Computed values

orthorhombic magnesium germanium nitride [Pna21], Co_Ge center, x_Co = 25% by HSE06 hybrid DFT -> lattice constant a 5.521 Å, lattice constant b 6.591 Å, lattice constant c 5.166 Å, mean distance from the doped site to its 4 nearest neighbours 1.881 Å, change in volume per atom 0.447 %
RbFeSe2 [C2/c], P_Se center, 1/16 substitution by HSE06 hybrid DFT -> lattice constant a 7.631 Å, lattice constant b 12.38 Å, lattice constant c 5.790 Å, mean distance from the doped site to its 2 nearest neighbours 2.286 Å, change in volume per atom -0.217 %
CoPdGe4 [R-3m] by r2SCAN meta-GGA -> lattice constant a 3.968 Å, lattice constant c 21.52 Å
PtAgCu6 [P4/mmm], Li_Ag center, 1/4 substitution by r2SCAN meta-GGA -> lattice constant a 3.702 Å, lattice constant c 7.341 Å, mean distance from the doped site to its 12 nearest neighbours 2.584 Å, change in volume per atom -1.050 %
La2Cr2CSi2 [I4/mmm], Sb_Si center, x_Sb = 25% by r2SCAN meta-GGA -> lattice constant a 4.086 Å, lattice constant c 16.12 Å, mean distance from the doped site to its 4 nearest neighbours 2.690 Å, change in volume per atom 1.895 %
Mn3CoAl4 [P4/mmm], Ge substituting for Al (12-fold site), 1 in 16 by r2SCAN meta-GGA -> lattice constant a 2.748 Å, lattice constant c 13.68 Å, mean distance from the doped site to its 12 nearest neighbours 2.678 Å, change in volume per atom 0.050 %
chalcopyrite AgAlS2 [I-42d], Sc substituting for Al, 10% Sc by HSE06 hybrid DFT -> lattice constant a 5.745 Å, lattice constant c 10.52 Å, mean distance from the doped site to its 4 nearest neighbours 2.434 Å, change in volume per atom 1.392 %
In3Ga3P2Sb4 [Cm] by r2SCAN meta-GGA -> lattice constant a 14.48 Å, lattice constant b 4.325 Å, lattice constant c 12.28 Å
SrCo3Ge2 [P6/mmm] by r2SCAN meta-GGA -> lattice constant a 5.478 Å, lattice constant c 3.523 Å
Zr3N2 [Immm] by r2SCAN meta-GGA -> lattice constant a 3.283 Å, lattice constant b 4.511 Å, lattice constant c 9.900 Å, density 6.834 g/cm³, mean distance to the nearest neighbour 2.263 Å, shortest distance between two atoms 2.253 Å
Sn3PtS5Te3 [Cm], Al substituting for Sn (site 1 of 3), 1 in 6 by rVV10 -> lattice constant a 25.17 Å, lattice constant b 3.771 Å, lattice constant c 6.693 Å, mean distance from the doped site to its 6 nearest neighbours 2.684 Å, change in volume per atom -1.398 %
AuCu4In [F-43m], Sn_In center, 1/4 substitution by r2SCAN meta-GGA -> lattice constant a 6.964 Å, mean distance from the doped site to its 16 nearest neighbours 2.929 Å, change in volume per atom 0.103 %